Calculated properties

α-cristobalite SiO2(101) with 4.9 single silanols per nm², band of the antisymmetric C-H stretch of CH3 bonded to Hf (2 modes per cell) at the reacting site after the step O-H* + HfCp2Me2 → O-Hf(C5H5)2Me* + CH4, 1.6 nm² cell by rev-vdW-DF2 (remark: such values missed their lab check in r2SCAN+rVV10; the product may have lower forms) => mean harmonic wavenumber weighted by IR intensity 2989 1/cm
c-boron arsenide, carbon–carbon defect pair (C_{As}–C_{As}), charge 0, Cs symmetry, local vibrational mode: the highest of 12 found about its light atoms, mainly a stretch of B-C by RPBE at r2SCAN's lattice (remark: the structure may be metastable in r2SCAN; further local modes may be missing) => harmonic frequency calculated in the 64-atom host supercell with one k-point 917 1/cm
β-Si3N4(0001) surface terminated with 6.0 NH2 and 6.0 NH per nm², band of the rock of NH2 bonded to Si (the lower in wavenumber of 2 such; 2 modes per cell) at the reacting site after the step Ru(dmbd)(CO)3 → Ru(dmbd)(CO)2* + CO (dmbd = 2,3-dimethylbutadiene), simulation cell of 1.5 nm² by r2SCAN+rVV10 (remark: such values missed their lab check in r2SCAN+rVV10; the product may have lower forms) => mean harmonic wavenumber weighted by IR intensity 856 1/cm, harmonic band position after H → D exchange 685 1/cm
zinc-blende SiGe (F-43m), P on Ge's site next to interstitial O, an ordered alloy, charge +1, Cs symmetry, local vibrational mode: the 3rd highest of 7, mainly a stretch of Si-P by HSE06 at r2SCAN's lattice => harmonic frequency calculated in the 64-atom host supercell with one k-point 464 1/cm
ordered Hf0.5Zr0.5O2 (Pc), oxygen–oxygen defect pair (O_{i}–O_{i}), polar orthorhombic phase, Hf and Zr in alternate (001) planes, charge +2, at a 3-fold site of O, C1 symmetry, local vibrational mode: the 2nd highest of 3, mainly a stretch of O-O by HSE06 at r2SCAN's lattice (remark: its lab check passed, but had no case like this; the structure may be metastable in r2SCAN) => harmonic frequency calculated in the 96-atom host supercell with one k-point 1007 1/cm
β-gallia (C2/m), silicon–nitrogen defect pair (Si_{Ga}–N_{O}), charge 0, at a 4-fold site of O and a 4-fold site of Ga, Cs symmetry, local vibrational mode: the 4th highest of 4 by DFT-r2SCAN (remark: its lab check passed, but had no case like this; may lie within the host's longitudinal optical band) => harmonic frequency ω 818 1/cm, ν̃_harm (¹⁴N → ¹⁵N at the defect's N) 817 1/cm
hydroxylated (-111) face of monoclinic-phase HfO2 with singly coordinated OH at 2.3 nm⁻² and bridging OH at 2.3 nm⁻², band of the Si-O stretch of O bonded to Hf and Si (one mode per cell) at the reacting site after the step O-H* + SiCl4 → O-SiCl3* + HCl, simulation cell of 1.3 nm² by rev-vdW-DF2 (remark: such values missed their lab check in r2SCAN+rVV10; the product may have lower forms) => harmonic frequency ω 879 1/cm
diamond (carbon), hydrogen–beryllium defect pair (H_{i}–Be_{C}), charge 0, Cs symmetry, local vibrational mode: the 3rd highest of 3 by RPBE at r2SCAN's lattice (remark: may depend on the cell's size and k-points) => harmonic frequency ω 1355 1/cm
AlN(10-10) with 1 ML OH atop surface Al and 1 ML H atop surface N (one per site), gain peak (mostly the umbrella of CH3 bonded to Si) in the infrared difference spectrum (after less before, reacting groups only, field normal to the surface, 20 cm-1 line width) of the step O-H* + SiMe3(NMe2) → O-SiMe3* + HNMe2, simulation cell of 0.9 nm² by r2SCAN+rVV10 (remark: the product may have lower forms) => harmonic frequency ω 1267 1/cm
zinc-blende gallium(III) arsenide (F-43m), selenium–nitrogen defect pair (Se_{As}–N_{As}), charge +1, Cs symmetry, local vibrational mode: the 3rd highest of 3 by DFT-r2SCAN => harmonic frequency ω 431 1/cm, harmonic frequency calculated in the 64-atom host supercell with one k-point 438 1/cm, ν̃_harm (¹⁴N → ¹⁵N at the defect's N) 417 1/cm
sphalerite-type ZnS(110) with a 2:1 mix of molecular and dissociated (SH + H) H2S, totaling one molecule per surface Zn, band of the free S-H stretch of hydrogen-bonded SH2 bonded to Zn (mixed with the S-H stretch of SH bonded to Zn; one mode per cell), simulation cell of 1.2 nm² by r2SCAN+rVV10 => harmonic frequency ω 2644 1/cm, harmonic band position after H → D exchange 1898 1/cm
bare (111) surface of bixbyite In2O3, band of the antisymmetric Mo-O stretch of O bonded to In and Mo (2 modes per cell) at the reacting site after the step MoO2Cl2 → MoO2Cl* + Cl*, simulation cell of 1.8 nm² by DFT-PBEsol (remark: such values missed their lab check in r2SCAN+rVV10; other bonds also changed, which the equation doesn't show; the product may have lower forms) => mean harmonic wavenumber weighted by IR intensity 867 1/cm
bare iridium (111) substrate, band of the C-H stretch of CH bonded to two C and Ir (the lower in wavenumber of 2 such; one mode per cell) at the reacting site after the step RuCp2 → Ru(C5H5)* + C5H5*, simulation cell of 1.0 nm² by DFT-PBEsol (remark: such values missed their lab check in r2SCAN+rVV10; the product may have lower forms) => harmonic frequency ω 3037 1/cm
a-InGaZnO4 with 6.9 surface OH sites per nm², band of the Al-O stretch of O bonded to Al and two Zn (mixed with the skeletal bend at Zn bonded to four O; one mode per cell) at the reacting site before the step O-AlCl2* + H2O → O-AlCl(OH)* + HCl (earlier: AlCl3 monomer binds at O-H and loses Cl as HCl), simulation cell of 1.2 nm² by r2SCAN+rVV10 (remark: such values missed their lab check in r2SCAN+rVV10; one small patch, and a learned potential made the glass) => harmonic frequency ω 842 1/cm, harmonic band position after H → D exchange 847 1/cm
Ru(0001), with a quarter layer of O in hcp hollows (2×2), band of the twist of CH2 bonded to C and Ru (mixed with the C-C stretch of CH bonded to two C and Pt; bend of CH bonded to two C and Pt; one mode per cell) at the reacting site after the step Pt(MeCp)Me3 → C9H15Pt* + H* (Pt(MeCp)Me3 dissociates at a C-H bond of the ring's methyl), 1.0 nm² cell by rev-vdW-DF2 (remark: such values missed their lab check in r2SCAN+rVV10; the product may have lower forms) => harmonic frequency ω 1003 1/cm
α-gallium(III) nitride, indium–boron defect pair (In_{Ga}–B_{Ga}), charge +1, C1 symmetry, local vibrational mode: the 3rd highest of 9, mostly of atoms other than the defect's B by DFT-r2SCAN => harmonic frequency ω 812 1/cm, mode wavenumber in the harmonic approximation (defect B as B-10 rather than B-11) 815 1/cm
cubic Y2O3 (Ia-3), Ca on Y's site next to Si on Y's site, charge +1, C1 symmetry, local vibrational mode: the highest of 4, mainly a stretch of O-Si by PBEsol at r2SCAN's lattice (remark: its lab check passed, but had no case like this) => harmonic frequency ω 768 1/cm
bare molybdenum (110) substrate, band of the antisymmetric Mo-C stretch of C bonded to three Mo, O and W (the 2nd highest in wavenumber of 3 such; one mode per cell) at the reacting site after the step W(CO)6 → W(CO)5* + CO*, simulation cell of 1.1 nm² by r2SCAN+rVV10 (remark: such values missed their lab check in r2SCAN+rVV10; the product may have lower forms) => harmonic frequency ω 383 1/cm
A-lanthanum(III) oxide, oxygen–zirconium defect pair (O_{i}–Zr_{La}), charge +1, at a 6-fold site of O, C1 symmetry, local vibrational mode: the only one found about its light atoms, mainly a stretch of O-O by DFT-r2SCAN (remark: its lab check passed, but had no case like this) => harmonic frequency ω 917 1/cm, harmonic frequency ω with the defect oxygen atom labeled as ¹⁸O instead of ¹⁶O 891 1/cm, harmonic LVM frequency (¹⁸O instead of ¹⁶O on one atom 1.46 Å away from the defect oxygen) 892 1/cm
2H-molybdenum(IV) sulfide (P63/mmc), oxygen–oxygen defect pair (O_{S}–O_{S}), 2H polytype, at the measured lattice, charge 0, D3h symmetry, local vibrational mode: the 2nd highest of 4, shared by the defect's O and O by DFT-HSE06 => harmonic frequency ω 545 1/cm
clean anatase TiO2(101), gain peak (mostly the Mo-O stretch of O bonded to Mo) in the infrared difference spectrum (after less before, reacting groups only, field normal to the surface, 20 cm-1 line width) of the step MoO2Cl* → MoO2* + Cl* (earlier: MoO2Cl2 dissociates at its bond to Cl), simulation cell of 1.2 nm² by r2SCAN+rVV10 (remark: such values missed their lab check in r2SCAN+rVV10; the product may have lower forms) => harmonic frequency ω 1032 1/cm
clean Si(100)-p(2×2) with buckled dimers, band of the Si-Si stretch of Si bonded to three C and Si (mixed with the motion of the slab's own bonds; one mode per cell) at the reacting site after the step SiMe3(NMe2) → SiMe3* + NMe2*, simulation cell of 1.2 nm² by DFT-PBEsol (remark: the product may have lower forms) => harmonic frequency ω 443 1/cm
fluorite calcium fluoride, fluorine–oxygen defect pair (F_{i}–O_{F}), charge -1, C3v symmetry, local vibrational mode: the 2nd highest of 3, 2-fold degenerate by HSE06 at r2SCAN's lattice (remark: may lie within the host's longitudinal optical band) => harmonic frequency ω 459 1/cm
(0001)-oriented α-Al2O3 with a hydroxylated surface (15.3 bridging OH sites/nm²), band of the antisymmetric C-H stretch of CH3 bonded to O (4 modes per cell) at the reacting site after the step O-H* + SiPh(OMe)3 → O-SiPh(OMe)2* + MeOH, simulation cell of 1.4 nm² by r2SCAN+rVV10 (remark: such values missed their lab check in r2SCAN+rVV10; the product may have lower forms) => mean harmonic wavenumber weighted by IR intensity 3073 1/cm, Morse estimate of the anharmonic vibrational wave number 2940 1/cm, harmonic band position after H → D exchange 2280 1/cm